First-principles data

TaRuSb in F-43m; r2SCAN; Fröhlich coupling constant α for electrons: 0.262; electron polaron stabilization energy: 9.1 meV; electron polaron mass: 0.34 m₀; Fröhlich coupling constant α for holes: 0.376; hole polaron binding energy: 13 meV; m_pol (holes): 0.74 m₀